Calculated properties

At the DFT-r2SCAN level, Sc4OsCd3 (P4/mmm) shows an absorption of a small sphere in water (400 to 700 nm) of 16 μm²/μm³ and an absorption of a small sphere in water (700 to 1350 nm) of 8.2 μm²/μm³.